Computed values

With r²SCAN+SOC, we obtain for a Cd substitutional on Sc in tetragonal Y$_2$ScAg (space group P4/mmm) (substituted fraction x = 1/8) (remark: doubtful: it includes the strain energy of another functional's geometry) a ΔE$_{sub}$ of -0.74 eV. Calculations on the rhombohedral BaRh$_2$In (10-10) surface (space group R-3m) (5.3 Å slab) with GGA-PBEsol yield a calculated electronic band gap of 0.00 eV. With LDA, we obtain for monoclinic CaGe$_3$S$_4$ (space group Pm) (remark: doubtful: this method may have relaxed the cell to another structure than the given one) a calculated largest energy gap near the Fermi level of 0.509 eV and a calculated gap between the highest occupied and lowest unoccupied levels of 0.509 eV. With r²SCAN+rVV10, we obtain for a neutral Co-on-Al antisite in CoAl2TeO8 (space group Cmmm) (24-atom cell) a net spin magnetic moment per cell of 2 Bohr magnetons and a maximum atom-resolved spin moment of 0.652 Bohr magnetons.